PBEsol run on ScCu4P2, (11-20) slab, ≈8-Å-thick layer with the outermost Cu substituted by Ag, indices in the ordered crystal's lattice basis finished: work function = 4.60 eV
r2SCAN run on TiW2Mn (110) [F-43m, #216], 8.6-Å-thick slab (remark: doubtful) finished: work function = 4.70 eV
r²SCAN+SOC run on ScGe [I41/amd], (101) surface, 7.6 Å film finished: work function = 2.79 eV
r²SCAN+D3(BJ) run on TaW2S4Se2 [Cm, #8], 2D slab, 1 monolayer (remark: doubtful) finished: work function = 5.48 eV